BLYP predicts that Hf1 Nb1 Ru4 Si4 (P4/mmm, No. 123) has a volume of 16.2 Å³/atom. PBEsol predicts that Hf2 Nb1 O6 (P-3m1, No. 164) (+1.5% (0001) biaxial strain) has a volume of 10.5 Å³/atom.